a Ge dangling bond (backed by three O) near the interface of GeO2 on Ge(111), 5.9 Å into the amorphous GeO2 from interface 2, total charge 0, reaction: Ge• + H2 → Ge-H + H by HISS (remark: one path at one site in one model; not checked against measurements) → forward barrier height 1.01 eV, energy of the transition state relative to the final state 0.17 eV, energy difference between final and initial states, E<sub>f</sub> − E<sub>i</sub> 0.85 eV
a Si dangling bond (backed by two O and one Si) near the interface of SiO2 on Si0.75Ge0.25(110) strained to Si, 1.4 Å into the amorphous SiO2 from interface 1, total charge 0, reaction: Si-H → bare Si + H on a nearby anion by RPBE (remark: one path at one site in one model; the same calculation in HSE06 missed its lab check) → forward barrier height 3.11 eV, energy of the transition state relative to the final state 0.87 eV, energy difference between final and initial states, E<sub>f</sub> − E<sub>i</sub> 2.24 eV